According to r2SCAN, orthorhombic NS in No. 36 has a magnetic moment of 0.00 μ_B/atom.